Simulation summary

When a silicon interstitial in BaSi7P10 (P1) (in the growth regime where the defect forms most readily) is calculated with r2SCAN with HSE06 band edges (remark: further charges may be stable), the formation energy with the Fermi level at midgap is 1.02 eV.